InGa2Al3Sb6(10-10) (P31m, no. 157), 20.0 Å film by PBE -> mean distance to the nearest neighbour 2.695 Å, distance between the film's outermost nuclei 18.57 Å, shortest distance between two atoms 2.638 Å
Na2CdSi(110) (F-43m, no. 216), 12.3 Å film by PBE -> mean distance to the nearest neighbour 2.911 Å, distance between the film's outermost nuclei 14.32 Å, shortest distance between two atoms 2.693 Å
Ni2Ge (Pnma), (001) surface, 10.9 Å film by PBE -> mean distance to the nearest neighbour 2.392 Å, distance between the film's outermost nuclei 9.654 Å, shortest distance between two atoms 2.258 Å
nickel (Ni), (111) surface slab, about 12 Å thick, with Cu for the outermost Ni by PBE -> mean distance to the nearest neighbour 2.484 Å, height between the outermost atoms 10.24 Å, distance from a replaced site to the nearest atom of the rest of the film 2.529 Å
iron monoboride (FeB) (Cmcm, no. 63), (001) slab, 8.9 Å film by PBEsol -> mean distance to the nearest neighbour 1.934 Å, distance between the film's outermost nuclei 7.315 Å, shortest distance between two atoms 1.782 Å
Ga2NP(100) (Pmn21, no. 31), 7.0 Å film by PBEsol -> mean distance to the nearest neighbour 1.993 Å, distance between the film's outermost nuclei 6.294 Å, shortest distance between two atoms 1.852 Å
TiTaRu2 (Fm-3m), (110) surface, 8.8 Å film by PBE -> mean distance to the nearest neighbour 2.626 Å, distance between the film's outermost nuclei 6.813 Å, shortest distance between two atoms 2.526 Å
gamma-CuI (F-43m), (110) surface, 6.3 Å film by PBEsol -> mean distance to the nearest neighbour 2.541 Å, distance between the film's outermost nuclei 4.674 Å, shortest distance between two atoms 2.517 Å
WTiO4 (P21/c), (001) surface, 4.9 Å film by PBEsol -> mean distance to the nearest neighbour 1.869 Å, distance between the film's outermost nuclei 4.341 Å, shortest distance between two atoms 1.766 Å
Al2AsBi(11-20) (R3m, no. 160), 6.4 Å film by PBEsol -> mean distance to the nearest neighbour 2.532 Å, distance between the film's outermost nuclei 5.096 Å, shortest distance between two atoms 2.442 Å
tetratantalum hafnium pentacarbide (HfTa4C5) (C2/m, no. 12), (100) slab, 4.6 Å film by PBEsol -> mean distance to the nearest neighbour 2.042 Å, distance between the film's outermost nuclei 3.493 Å, shortest distance between two atoms 1.989 Å
ordered Ta0.25Nb0.75As0.25P0.75(010) (Cm, no. 8), 8.4 Å film by PBEsol -> mean distance to the nearest neighbour 2.469 Å, distance between the film's outermost nuclei 7.024 Å, shortest distance between two atoms 2.381 Å
PtNiSi2(010) (Pmc21, no. 26), 17.3 Å film by r²SCAN -> mean distance to the nearest neighbour 2.317 Å, distance between the film's outermost nuclei 16.16 Å, shortest distance between two atoms 2.265 Å
hafnium germanate (HfGeO4) (I-4m2, no. 119), (100) slab, 3.9 Å film by PBE -> mean distance to the nearest neighbour 1.876 Å, distance between the film's outermost nuclei 3.200 Å, shortest distance between two atoms 1.812 Å
manganese selenite (MnSeO3) (Pnma, no. 62), (100) slab, 6.0 Å film by r²SCAN (remark: not the ground state) -> mean distance to the nearest neighbour 1.793 Å, distance between the film's outermost nuclei 4.907 Å, shortest distance between two atoms 1.709 Å
1T-titanium diselenide (P-3m1, no. 164), 2D sheet, 4 layers by PBE+D3(BJ) -> mean distance to the nearest neighbour 2.542 Å, height between the outermost atoms 20.87 Å, mean spacing of the layers 5.911 Å
γ-indium monoselenide (R3m, no. 160), 2D sheet, 3 layers by PBE+D3(BJ) -> mean distance to the nearest neighbour 2.660 Å, height between the outermost atoms 21.98 Å, mean spacing of the layers 8.301 Å
PtCu5(010) (C2/m, no. 12), 11.8 Å film by PBE -> mean distance to the nearest neighbour 2.559 Å, distance between the film's outermost nuclei 10.31 Å, shortest distance between two atoms 2.537 Å
Mg3Cd (P63/mmc), (0001) surface, 7.7 Å film by PBE -> mean distance to the nearest neighbour 3.137 Å, distance between the film's outermost nuclei 5.328 Å, shortest distance between two atoms 3.128 Å
SnZnS2 (R3m, no. 160), 2D sheet, 4 layers by rev-vdW-DF2 -> mean distance to the nearest neighbour 2.440 Å, height between the outermost atoms 28.09 Å, mean spacing of the layers 7.772 Å
orthorhombic germanium monosulfide (Pnma, no. 62), 2D sheet, 4 layers by rVV10 -> mean distance to the nearest neighbour 2.477 Å, height between the outermost atoms 18.80 Å, mean spacing of the layers 5.388 Å
HgSnN2(11-20) (P3m1, no. 156), 3.5 Å film by PBEsol -> mean distance to the nearest neighbour 2.064 Å, distance between the film's outermost nuclei 1.582 Å, shortest distance between two atoms 2.033 Å
ZrSnSe4 (C2/m), sheet, 4 layers by PBE+D3(BJ) -> mean distance to the nearest neighbour 2.701 Å, height between the outermost atoms 21.25 Å, mean spacing of the layers 6.014 Å
ordered Zr0.5Ti0.5Si2(010) (Amm2, no. 38), 5.4 Å film by PBEsol -> mean distance to the nearest neighbour 2.507 Å, distance between the film's outermost nuclei 3.878 Å, shortest distance between two atoms 2.383 Å
SrCu2Ga(11-20) (R-3m, no. 166), 4.2 Å film by PBEsol -> mean distance to the nearest neighbour 2.582 Å, distance between the film's outermost nuclei 2.161 Å, shortest distance between two atoms 2.427 Å
TiVO4 (Cmmm), (100) surface, 6.4 Å film by PBEsol -> mean distance to the nearest neighbour 1.820 Å, distance between the film's outermost nuclei 6.055 Å, shortest distance between two atoms 1.728 Å
WGe2 (I4/mmm), (100) surface, 8.4 Å film by PBE -> mean distance to the nearest neighbour 2.654 Å, distance between the film's outermost nuclei 6.810 Å, shortest distance between two atoms 2.568 Å
orthorhombic PdSn(100), 9.3 Å film by PBE -> mean distance to the nearest neighbour 2.705 Å, distance between the film's outermost nuclei 8.351 Å, shortest distance between two atoms 2.659 Å
chromium monoboride (CrB), (001) surface slab, about 7 Å thick, with Fe for the outermost Cr by PBE -> mean distance to the nearest neighbour 1.941 Å, height between the outermost atoms 5.796 Å, distance from a replaced site to the nearest atom of the rest of the film 2.051 Å
rutile VO2 (P42/mnm), (100) surface, 6.8 Å film by PBEsol -> mean distance to the nearest neighbour 1.822 Å, distance between the film's outermost nuclei 6.463 Å, shortest distance between two atoms 1.769 Å
carbon dioxide (CO2), (0001) surface slab, about 8 Å thick, with S for the outermost O by PBEsol -> mean distance to the nearest neighbour 1.411 Å, height between the outermost atoms 8.876 Å, distance from a replaced site to the nearest atom of the rest of the film 1.599 Å
CdHgSSe (P3m1), (11-20) surface, 6.5 Å film by PBE -> mean distance to the nearest neighbour 2.550 Å, distance between the film's outermost nuclei 4.768 Å, shortest distance between two atoms 2.471 Å